Computed values

r2SCAN-D4//ωB97X-D3(BJ) predicts that the gas-phase ligand-exchange reaction WOF4 + Al(C2H5)3 → WO(C2H5)F3 + Al(C2H5)2F (remark: not checked against measurements) has an enthalpy of reaction at 298 K of -70.4 kJ/mol. PBE0-D3(BJ)//ωB97X-D3(BJ) gives the gas-phase ligand exchange Cu(P(CH3)3)(acac) + SiH2Cl2 → Cu(P(CH3)3)Cl + SiH2ClOC(CH3)(CHC(CH3)(O)) (acac: acetylacetonate) (remark: not checked against measurements) an enthalpy of reaction at 298 K of -31.8 kJ/mol. PBE0-D3(BJ)//ωB97X-D3(BJ) predicts that the gas-phase protolysis Pt(CH3)2(cod) + CH3SH → Pt(CH3S)(CH3)(cod) + CH4 (cod: 1,5-cyclooctadiene) (remark: the same calculation in ωB97M-V missed its lab check on transition metals' reaction enthalpies) has an enthalpy of reaction at 298 K of -109.5 kJ/mol. CCSD(T)//ωB97X-D3(BJ) gives the gas-phase ligand exchange Ni(CH2CHCH2)Cp + BCl3 → NiCpCl + BCl2CH2CHCH2 (remark: not checked against measurements; a large T1 diagnostic) an enthalpy of reaction at 298 K of 41.1 kJ/mol. PW6B95-D3(BJ)//ωB97X-D3(BJ) predicts that the gas-phase conversion of Ta(CH3)3Cl2 to Ta(CH3S)(CH3)2Cl2 via protonolysis by CH3SH with release of CH4 (remark: the same calculation in ωB97M-V missed its lab check on transition metals' reaction enthalpies) has an enthalpy of reaction at 298 K of -111.6 kJ/mol. ωB97M-V//ωB97X-D3(BJ) predicts that the gas-phase conversion of W(CH3O)2Br3 to W(CH3O)3Br2 via protonolysis by CH3OH with release of HBr (remark: this method missed its lab check on transition metals' reaction enthalpies; strong spin-orbit coupling is left out) has an enthalpy of reaction at 298 K of 9.9 kJ/mol, a reaction Gibbs energy Δ_rG at 100 °C and 1 bar of 16.3 kJ/mol, a reaction Gibbs energy Δ_rG at 200 °C and 1 bar of 18.0 kJ/mol, a reaction Gibbs energy Δ_rG at 300 °C and 1 bar of 19.5 kJ/mol and a reaction Gibbs energy Δ_rG at 400 °C and 1 bar of 21.0 kJ/mol. PBE0-D3(BJ)//ωB97X-D3(BJ) predicts that the gas-phase protolysis Rh(cod)Cp + HBr → Rh(cod)Br + CpH (cod: 1,5-cyclooctadiene) (remark: the same calculation in ωB97M-V missed its lab check on transition metals' reaction enthalpies) has an enthalpy of reaction at 298 K of 55.9 kJ/mol. PW6B95-D3(BJ)//ωB97X-D3(BJ) gives the gas-phase ligand exchange SiF2(CH3)(N(CH3)2) + HF → SiF3N(CH3)2 + CH4 an enthalpy of reaction at 298 K of -146.3 kJ/mol. PBE0-D3(BJ)//ωB97X-D3(BJ) predicts that the abstraction Zn(C2H5)2(g) + Cl(g) → Zn(CH3CH)(C2H5)(g) + HCl(g) has an enthalpy of reaction at 298 K of -39.5 kJ/mol. CCSD(T)//ωB97X-D3(BJ) predicts that the abstraction AlH(CH3)2(g) + F(g) → AlH(CH2)(CH3)(g) + HF(g) has an enthalpy of reaction at 298 K of -158.5 kJ/mol. PBE0-D3(BJ)//ωB97X-D3(BJ) predicts that the vapor-phase oxidative addition (OA) step Co(CH2CHCH2)(CO)2 + SiH2Cl2 → Co(CH2CHCH2)(SiH2Cl)Cl(CO)2 (remark: the same calculation in ωB97M-V missed its lab check on transition metals' reaction enthalpies; a species has a lower, rearranged form; the path may end in a higher isomer of the product) has an enthalpy of reaction at 298 K of 10.3 kJ/mol. PBE0-D3(BJ)//ωB97X-D3(BJ) gives the gas-phase conversion of MoOClI3 to MoOI4 via protonolysis by HI with release of HCl (remark: the same calculation in ωB97M-V missed its lab check on transition metals' reaction enthalpies) an enthalpy of reaction at 298 K of 0.3 kJ/mol. r2SCAN-D4//ωB97X-D3(BJ) predicts that the gas-phase conversion of Hf(OH)3I to Hf(OH)4 via protonolysis by H2O with release of HI (remark: the same calculation in ωB97M-V missed its lab check on transition metals' reaction enthalpies) has an enthalpy of reaction at 298 K of 27.8 kJ/mol. r2SCAN-D4//ωB97X-D3(BJ) predicts that the gas-phase conversion of GeCl(OCH3)3 to Ge(OCH3)4 via protonolysis by CH3OH with release of HCl has an enthalpy of reaction at 298 K of 32.5 kJ/mol. PW6B95-D3(BJ)//ωB97X-D3(BJ) (ωB97X-V for some structures) gives the gas-phase oxygen transfer Ru(cymene) + N2O → RuO(cymene) + N2 (cymene: p-cymene) (remark: the same calculation in ωB97M-V missed its lab check on transition metals' reaction enthalpies) an enthalpy of reaction at 298 K of -327.6 kJ/mol. PW6B95-D3(BJ)//ωB97X-D3(BJ) gives the gas-phase conversion of MoCl3F3 to MoCl4F2 via protonolysis by HCl with release of HF (remark: the same calculation in ωB97M-V missed its lab check on transition metals' reaction enthalpies) an enthalpy of reaction at 298 K of 13.0 kJ/mol.